DFT results

amorphous oxide with a metal composition of In:Ga:Zn = 10:1:1, In atom (neighbours O at 2.06, 2.07, 2.12, 2.16 and 2.17 Å; nearest metal In at 3.14 Å; 4.66 Å from the defect) at an O vacancy holding one H (charge 0; as H on metal; the missing O was bonded to 3 In and 1 Ga; nearest metals Ga at 1.8 Å, In at 2.3 Å, In at 2.5 Å, In at 2.8 Å and In at 3.5 Å) | HSE06 on r2SCAN geometries (remark: not checked against measurements; a learned potential made the glass; it may ionize in a larger cell; this method's Ga and In couplings were 30 to 70% too small in two measured radicals; the isotropic part lacks core polarization; this form is never the stable one in HSE06) | A_iso(¹¹⁵In): 96.0 MHz | principal value of A(¹¹⁵In) with the smallest magnitude: 91.0 MHz | ¹¹⁵In hyperfine interaction along the principal axis of second-strongest coupling: 92.0 MHz | ¹¹⁵In hyperfine interaction along the principal axis of strongest coupling: 105 MHz
a parallel bilayer of CdI2-type ZnCl2 on GaS in AbbA CaB stacking, sites lettered from the bottom, anions in capitals, strained to a common lattice | r2SCAN+rVV10 (remark: not checked against measurements) | VB maximum position w.r.t. the vacuum above the slab (at 0.27 of the Γ→K segment): -6.411 eV | proportion of the valence-band-edge state localised in layer 1 from the bottom: 97 % | proportion of the valence-band-edge state localised in layer 2 from the bottom: 3 % | vacuum-aligned CBM at M (top-side vacuum reference): -3.637 eV | layer-projected weight of the conduction band minimum (CBM) on layer 1 from the bottom: 97 % | layer-projected weight of the conduction band minimum (CBM) on layer 2 from the bottom: 3 %
SiH₄ adsorbate on a tetragonal WSi₂(112) slab with Si termination and a pre-existing Si adlayer of 14.5 atoms/nm², surface cell area 1.24 nm² | rev-vdW-DF2 (remark: the surface itself rearranges; the layer rearranges into a lower form than its reference; an adsorbed state may be short-lived; the search may have missed a lower arrangement of the layer) | net QTAIM charge on the adsorbate: -0.03 e | change in work function due to adsorption: 0.01 eV | highest-frequency harmonic mode of the adsorbate: 2176 1/cm
bond-breaking step that turns adsorbed Al(C₂H₅)F₂ into adsorbed Al(C₂H₅)F plus fluorine adatom on Al/Ru-terminated RuAl(110) | optB88-vdW//rev-vdW-DF2 (remark: this method puts whole depositions too far uphill) | ΔE_rxn (species adsorbed separately): 0.57 eV